DFT results

r2SCAN+rVV10 gives SnGaAg3O5 (No. 14) an atomic volume of 13.2 Å^3/atom.